Computed values

formula	symmetry	functional	remark	E_f [eV/atom]
Al1 Ga1 N1 Sb1	Pmm2	PBE	doubtful: it includes the strain energy of another functional's geometry	-0.1
Mo1 Se4 V1	Pc	SCAN	doubtful: it includes the strain energy of another functional's geometry	-0.4